At the PBEsol level, ordered K$_{0.5}$Rb$_{0.5}$Au in Fm$\bar{3}$m, #225 shows a mean atomic volume of 29.0 Å3/atom.
At the B3LYP level, BaRbI$_3$ in Pnma, #62 shows a calculated minimum direct band gap of 5.027 eV.
At the PET-OMat-S (machine-learned potential) level, ordered Mg$_{0.4}$Zn$_{0.6}$O in R3m, #160 ((0001)-plane biaxial strain: +1.6%) shows a mean atomic volume of 12.6 Å3/atom.
At the PBE level, Sn$_3$La$_5$ in P6$_3$/mcm, #193 shows a mean atomic volume of 34.5 Å3/atom.